First-principles data

According to HISS, CaSb (space group R3m) has a calculated smallest direct gap of 0.231 eV.
At the HSEsol level, In2S2Se (space group R-3m) shows a calculated smallest direct gap of 1.371 eV and a hole mass (harmonic mean over directions) of 0.850 m_e.
At the HSE06 level, the (11-20) Cs2PbF6 surface (space group P-3m1) (thickness t = 12.8 Å) shows a calculated smallest direct gap of 5.607 eV.
At the HSEsol level, the (1 0 0) MgPb6S7 surface (space group C2/m) (thickness t = 12.9 Å) shows a calculated smallest direct gap of 1.962 eV.